PET-OMAD-S (machine-learned potential) predicts that monoclinic GaIn5As2Sb4 (C2, no. 5) (under biaxial strain of +4.5% in the (001) plane) (remark: without LO-TO splitting) has a highest-frequency Γ mode without LO–TO splitting of 201 cm^-1. PET-OMat-S (machine-learned potential) gives orthorhombic Li2Na2Cs4TeSe3 (Fmm2, no. 42) (at p = 3 GPa) (remark: without LO-TO splitting) a highest-frequency Γ mode without LO–TO splitting of 307 cm^-1. GFN1-xTB (tight binding) gives cubic NiSi2 (nickel disilicide) (Fm-3m, no. 225) (under biaxial strain of +2% in the (001) plane) (remark: without LO-TO splitting) a highest-frequency Γ mode without LO–TO splitting of 244 cm^-1. rVV10 predicts that ZrSe3 (P21/m) (+2% uniaxial strain along [010]) (remark: without LO-TO splitting) has a highest-frequency Γ mode without LO–TO splitting of 272 cm^-1. Measurements on unstrained ZrSe3 (P21/m) find a highest zone-centre phonon of 302 cm⁻¹ (298 K, Ag mode, Raman). SevenNet-0 (machine-learned potential) gives tetragonal CdLiCs2F6 (I4/mmm, no. 139) (remark: without LO-TO splitting) a highest-frequency Γ mode without LO–TO splitting of 323 cm^-1. vdW-DF2 predicts that tetragonal Ga2ZnZr (P4/mmm, no. 123) (remark: without LO-TO splitting) has a highest-frequency Γ mode without LO–TO splitting of 203 cm^-1. DFT-PBEsol predicts that tetragonal GaZn2YMg (I-4m2, no. 119) (constrained to the MgYZn2Pb lattice) (remark: without LO-TO splitting) has a highest-frequency Γ mode without LO–TO splitting of 229 cm^-1. r²SCAN+D3(BJ) gives tetragonal Bi3S3O2 (I4/mmm, no. 139) (uniaxial strain ε = +1.5% along [100]) (remark: without LO-TO splitting) a highest-frequency Γ mode without LO–TO splitting of 530 cm^-1. DFT (r2SCAN) gives monoclinic Cu3RbS2 (C2/m, no. 12) (remark: without LO-TO splitting) a highest-frequency Γ mode without LO–TO splitting of 323 cm^-1. DFT (r2SCAN) predicts that orthorhombic NiIrW2 (Pmm2, no. 25) (uniaxial strain ε = +1.5% along [100]) (remark: without LO-TO splitting) has a highest-frequency Γ mode without LO–TO splitting of 227 cm^-1. DFT (LDA) predicts that tetragonal Bi2MgSrNa2 (P-4m2, no. 115) (remark: without LO-TO splitting) has a highest-frequency Γ mode without LO–TO splitting of 199 cm^-1. DFT-PBEsol predicts that Ca2La4Mn2ON (I4/mmm) (remark: without LO-TO splitting) has a highest-frequency Γ mode without LO–TO splitting of 405 cm^-1. DFT (r2SCAN) gives orthorhombic Al3InP2As2 (Cmm2, no. 35) (remark: without LO-TO splitting) a highest-frequency Γ mode without LO–TO splitting of 408 cm^-1. SevenNet-0 (machine-learned potential) gives Ir3CuAl4 (P4/mmm) (on the lattice of Co3CuAl4) (remark: without LO-TO splitting) a highest-frequency Γ mode without LO–TO splitting of 441 cm^-1. rVV10 predicts that TeOF2 (Pca21) (remark: without LO-TO splitting) has a highest-frequency Γ mode without LO–TO splitting of 690 cm^-1. DFT (r2SCAN) gives orthorhombic CuLa3Ge3 (Imm2, no. 44) (under biaxial strain of -1% in the (001) plane) (remark: without LO-TO splitting) a highest-frequency Γ mode without LO–TO splitting of 236 cm^-1.